Within r²SCAN, monoclinic Zn3Ni2La4(10-1) surface (space group No. 10) (a half layer of Zn termination above La) is found to have a work function of 3.29 eV.

Within r²SCAN, the (001) surface of Nb2RuB2 (space group P4/mnc) (ending in half a plane of Nb over Ru) is found to have a surface energy of 3.68 J/m².

Within HSE06, cubic Bi4Au3La3(100) surface (space group No. 220) (LaAu termination above 2 Bi, from the bulk band edges) is found to have an ionization energy of 4.17 eV.

Within r²SCAN, the F-Te pair (F_i–Te_Si) in c-Si is found to have a binding energy (positive if they attract) (Te_Si(+2) + F_i(-1) → Te_Si–F_i(+1)) of 1.47 eV.

Within r²SCAN+rVV10 with HSE06 band edges, Se vacancy in MgZnSe2 (space group Cm) (site 2a at 0.93 0 0.32) is found to have a zero phonon line (electron capture at charge +1) of 1.72 eV, a relaxation energy (electron capture at charge +1) of 1.32 eV, a mean phonon energy (electron capture at charge +1) of 11 meV, a lower bound on the Huang Rhys factor (electron capture at charge +1) of 115.1 and a classical barrier to nonradiative capture (electron capture at charge +1) of 0.03 eV.

Within r²SCAN+rVV10 with HSE06 band edges, Si on Al's site in GaAlSb2 (space group R3m) (in the growth that favours it most) is found to have a formation energy with Fermi level in mid gap of 0.69 eV.

O vacancy in LiAlSi2O6 (space group C2/c) (site 8f at 0.13 0.27 0.7, in the growth that favours it most) was studied in r²SCAN with HSE06 band edges (remark: further charges may be stable), where its formation energy with Fermi level at valence band top (charge +2) equals -5.98 eV, its formation energy with Fermi level at valence band top (charge +1) equals -1.63 eV and its formation energy with Fermi level at valence band top (charge 0) equals 1.63 eV.

Within r²SCAN, a dilute Si solute in Yb5Pb3 (space group P63/mcm) (remark: it replaces Pb) is found to have a heat of solution at saturation of 0.52 eV and a change of volume of -15.8 Å³ per solute atom.

L21 InAg2Gd(111) surface (a half layer of Ag termination above Gd and, on the other side, a half layer of Ag termination above In) was studied in r²SCAN, where its mean surface energy equals 1.18 J/m² and its mean tensile surface stress averaged over directions equals 1.4 N/m.

Within r²SCAN, orthorhombic Sc7GeS5(001) surface (space group No. 63) (a half layer of S termination above Sc, S and Sc) is found to have a work function of 3.41 eV.

Within HSE06, a Se-on-Hg antisite in orthorhombic Zn3HgSe4 (space group No. 31) (remark: further charges may be stable) is found to have a transition level above valence band (+1/0) of 0.27 eV, a transition level below conduction band (+1/0) of 1.42 eV, a transition level above valence band (0/-2) of 1.56 eV and a transition level below conduction band (0/-2) of 0.13 eV.

A F-for-Se substitution in monoclinic CdAg2GeTeSe3 (space group No. 8) (site 2a at 0.85 0 0.71, in the growth that favours it most) was studied in r²SCAN+rVV10 with HSE06 band edges (remark: further charges may be stable), where its formation energy with Fermi level at valence band top (charge +1) equals 0.74 eV, its formation energy with Fermi level at valence band top (charge -1) equals 1.95 eV and its formation energy with Fermi level at valence band top (charge -2) equals 3.21 eV.

Within HSE06, orthorhombic HfNBr (space group No. 59) is found to have a calculated layer band gap of 3.25 eV.

He_i diffusion in zircon-type HfSiO4 (charge state 0) was studied in HSE06, where its migration barrier (along [0 0 1]) equals 0.05 eV.

Within CCSD(T) embedded in RPA+, K_i diffusion in zinc-blende BAs (charge state +1) (remark: The region's orbitals weren't clearly set apart from the rest in both structures, so the two regions may not be alike; this method missed its lab check) is found to have a migration barrier (in all three dimensions) of 1.31 eV.

Within PBE0, the vacancy-vacancy pair (V_O–V_In) in cubic In2O3 (remark: the host may rearrange around v_In–v_O(+3); the host may rearrange around v_In(+1)) is found to have a binding energy (positive if they attract) (v_In(+1) + v_O(+2) → v_In–v_O(+3)) of 0.83 eV.

tetragonal Cd4MgS5(110) surface (space group No. 82) (a half layer of S termination above Cd, S and Cd) was studied in r²SCAN+rVV10, where its surface energy equals 0.92 J/m².

Within HSE06, a vacancy on the O sublattice in high-temperature monoclinic BiPO4 (site 4f at 0.17 0.58 0.21) (remark: further charges may be stable) is found to have a transition level above valence band (+2/0) of 2.89 eV and a transition level below conduction band (+2/0) of 2.40 eV.

hexagonal Co3Mn(10-10) surface (space group No. 187) (2 Co termination above MnCo) was studied in r²SCAN, where its work function equals 4.79 eV.

Within r²SCAN+U, tetragonal NiK2O2(101) surface (space group No. 139) (K termination above O, from the bulk band edges) is found to have an ionization energy of 3.68 eV.

A Sb-for-Ge substitution in monoclinic CaGe4O9 (space group No. 5) (site 2a at 0 0.69 0) was studied in DD-RSH-CAM, where its transition level above valence band (+1/-1) equals 6.31 eV and its transition level below conduction band (+1/-1) equals 0.84 eV.

Within r²SCAN with HSE06 band edges, a Tl-for-Pb substitution in monoclinic Pb2SO4F2 (space group No. 15) is found to have a transition level above valence band (+1/-1) of 1.17 eV and a transition level below conduction band (+1/-1) of 3.88 eV.

A Fe-for-Mg substitution in orthorhombic ZnMgO2 (space group No. 26) was studied in HSE06, where its emission width at 300 K (hole capture at charge 0) equals 0.68 eV.

Within r²SCAN with HSE06 band edges, a Eu-for-La substitution in tetragonal NbLaO4 (space group No. 88) (remark: further charges may be stable) is found to have a zero phonon line (hole capture at charge -1) of 3.56 eV, a relaxation energy (hole capture at charge -1) of 0.54 eV, a mean phonon energy (hole capture at charge -1) of 65 meV, a lower bound on the Huang Rhys factor (hole capture at charge -1) of 8.4, a classical barrier to nonradiative capture (hole capture at charge -1) of 4.21 eV and an emission peak if radiative (hole capture at charge -1) of 3.02 eV.

A neutral O vacancy in Sr6YCr(BO3)6 (space group R-3) (site 18f at 0.04 0.16 0.39, O-rich) was studied in r²SCAN+U, where its formation energy equals 6.29 eV.

Within r²SCAN+rVV10 with HSE06 band edges, interstitial Cd in Cd3ZnTe4 (space group I-42m) (in the growth that favours it most) (remark: further charges may be stable) is found to have a formation energy with Fermi level at valence band top (charge +2) of -0.33 eV, a formation energy with Fermi level at valence band top (charge +1) of 0.86 eV and a formation energy with Fermi level at valence band top (charge 0) of 2.23 eV.

Within r²SCAN with HSE06 band edges, S on P's site in CaIr2P2 (space group P3221) (in the growth that favours it most) is found to have a formation energy with Fermi level in mid gap of 2.37 eV.

cubic GaCo3(100) surface (space group No. 225) (a half layer of Co termination above CoGa) was studied in r²SCAN, where its moment within spheres of topmost atoms (Co) equals 1.96 μB.

A vacancy on the Sr sublattice in orthorhombic AlSr3Sb3 (space group No. 64) (site 8f at 0 0.19 0.15, in the growth that favours it most) was studied in r²SCAN+rVV10 with HSE06 band edges (remark: further charges may be stable), where its formation energy with Fermi level at valence band top (charge +2) equals 2.79 eV, its formation energy with Fermi level at valence band top (charge -1) equals 2.26 eV and its formation energy with Fermi level at valence band top (charge -2) equals 2.65 eV.

Within r²SCAN+rVV10 with HSE06 band edges, a vacancy on the Se sublattice in triclinic YPSe3S (space group No. 2) (site 2i at 0.12 0.53 0.77) (remark: further charges may be stable) is found to have a zero phonon line (electron capture at charge +1) of 1.60 eV, a relaxation energy (electron capture at charge +1) of 0.65 eV, a mean phonon energy (electron capture at charge +1) of 33 meV, a lower bound on the Huang Rhys factor (electron capture at charge +1) of 19.5, a classical barrier to nonradiative capture (electron capture at charge +1) of 0.34 eV and an emission peak if radiative (electron capture at charge +1) of 0.95 eV.

Within r²SCAN with HSE06 band edges, a vacancy on the Cu sublattice in tetragonal CuYOSe (space group No. 129) (in the growth that favours it most) is found to have a formation energy with Fermi level at valence band top (charge 0) of 0.69 eV and a formation energy with Fermi level at valence band top (charge -1) of 0.74 eV.

Within r²SCAN with HSE06 band edges, F on S's site in HfS2 (space group Fd-3m) is found to have a transition level above valence band (+1/0) of 1.43 eV and a transition level below conduction band (+1/0) of 0.00 eV.